DFT results

| Crystal | Case | Functional | Remark | Quadrupole coupling C_Q of ¹⁷O [MHz] |
|---|---|---|---|---|
| indium gallium oxide (amorphous, 2 In per 1 Ga) | O atom (bonded to 1 In and 2 Ga; 3.32 Å from the defect) at interstitial H (charge -1; as H on metal; nearest metals Ga at 1.6 Å, In at 2.5 Å, In at 2.8 Å, In at 3.0 Å and Ga at 3.2 Å) | LAK on r2SCAN geometries | such values missed their lab check; a learned potential made the glass; usually not the lowest form at this charge | 4.82 |